First-principles data

formula  space group  method  calculated direct band gap [eV]  calculated band gap including spin-orbit coupling [eV]
rhombohedral Cs$_{6}$UO$_{6}$ (cesium uranium oxide)  R$\bar{3}$, No. 148  r2SCAN+rVV10  2.59  2.29
tetragonal RbBr$_{2}$F  P4/mmm, No. 123  DFT-HSE06  2.89  2.71